harmonic transition-state theory on rev-vdW-DF2 gives the reaction Rh(acac)(CO)* → Rh(acac)* + CO* on Rh(211) (acac: acetylacetonate) (remark: this method missed its lab check on barriers) a log10 of the forward rate constant in s⁻¹ at 200 °C of 8.7, a log10 of the forward rate constant in s⁻¹ at 300 °C of 9.3, a log10 of the forward rate constant in s⁻¹ at 400 °C of 9.7 and a log10 of the reverse rate coefficient in s⁻¹ per surface site at 300 °C, for unit coverages of the reacting species of 8.3.